First-principles data

Crystal	System	Functional	Remark	Result
tetragonal (P42/nmc) ZrO2 with Al on 12.5% of the cation sites and F on 6.25% of the anion sites	stress-free, one quasi-random Zr28Al4O60F4 cell	DFT (PBEsol)	the same calculation in r2SCAN+rVV10 missed its lab check; the polar phase is strongly distorted; a more distorted form of the stress-free polar phase is lower	ΔE vs. Pca2_1 -28.9 meV per formula unit
silicon	Ir interstitial, charge 0, spin 1/2, about Cs symmetry, nucleus: Si with 1 Ir at 2.33 Å and 4 Si at 2.33 to 2.60 Å, with the most spin	HSE06 hybrid DFT	-	net unpaired spin inside the atomic Voronoi polyhedron 0.203 electrons; integrated s spin density inside the atomic PAW sphere 0.004 electrons; PAW-sphere p spin population of the atom 0.074 electrons
α-Al₂O₃(0001), hydroxylated, 15.3 bridging OH groups/nm²	reaction O-SiMe3* + ZnEt2 → O-ZnEt* + SiMe3Et (inhibitor's displacement; following O-H* + SiMe3(NMe2) → O-SiMe3* + HNMe2; the grafted Si is bonded to one O of the surface), slab model with a 1.37 nm² lateral cell	rev-vdW-DF2//r2SCAN+rVV10	not checked against measurements; a lower path may exist	activation energy from the adsorbed state 3.38 eV; E_TS − E(separated reactants) 2.79 eV; reverse activation barrier measured from the adsorbed final state 3.29 eV; E_a,overall incl. desorption (largest energy increase from any state to a later one) 3.38 eV
gas-phase oxidative addition Ru(tmm)(CO)2 + CH3CH2I → Ru(C2H5)(tmm)I(CO)2	tmm: trimethylenemethane	transition-state theory with Eckart tunneling on PW6B95-D3(BJ)//ωB97X-D3(BJ)	the same calculation in ωB97M-V missed its lab check on rates; may be far slower at low pressure; backside and radical paths weren't searched	log10(k_∞/cm³ molecule⁻¹ s⁻¹) at 100 °C -23.2; log10(k_∞/cm³ molecule⁻¹ s⁻¹) at 200 °C -21.5; log10(k_∞/cm³ molecule⁻¹ s⁻¹) at 300 °C -20.4; log10(k_∞/cm³ molecule⁻¹ s⁻¹) at 400 °C -19.6
an N vacancy near the interface of Si3N4 on the polar faces of GaN	5.1 Å into the amorphous Si3N4 from interface 1, the Ga face, (0001), of GaN against Si3N4, at a site bonded to 3 Si	r2SCAN meta-GGA	one site in one model; includes a wider rearrangement of the stack; the same calculation in HSE06 missed its lab check	E(+1/0) − E_V, with E_V of GaN 1.95 eV
Zn_Ga at the 180° (101̄0) domain wall in wurtzite GaN	zigzag-type IDB*, defect charge state -1, defect coverage of one per 99 Å² of wall, planar wall displacement	r2SCAN+rVV10	not checked against measurements	barrier to domain-wall motion in the defect-free reference, same wall area 3.439 eV
PH3 adsorbed on Al-terminated θ-CuAl2(001)	-	detailed balance with unit sticking on r2SCAN+rVV10//rev-vdW-DF2	the same calculation in rev-vdW-DF2 missed its lab check on binding energies	log10 k_des (s⁻¹) at 200 °C 9.6; log10 k_des (s⁻¹) at 300 °C 10.4; log10 k_des (s⁻¹) at 400 °C 11.0
methylated amorphous SiO2 (a model of SiOCH), with 2.8 Si-CH3 and 1.4 OH per nm², carrying the product of O-H* + Ru(C6H6)(chd) → O-Ru(C6H6)(chd·H)*	reaction Ru(C6H6)(chd·H)* + H2 → RuH(C6H6)(chd·H)* + H* (with that H on an atom that held the fragment), 1.45 nm² cell, gas at 10 Pa	transition-state theory on ωB97M-V//r2SCAN+rVV10	not checked against measurements; a lower path may exist; one patch of a glass that a learned potential made; the slab may have a lower form; with estimated vibrations	common logarithm of the forward reaction rate coefficient (per second, from the adsorbed state) at 250 °C -2.3